Calculated properties

Within r²SCAN+D4, neutral P_In in InGa3P3As [Amm2] (vs. pure elements, 32 atoms/cell) is found to have a defect formation energy of 2.67 eV.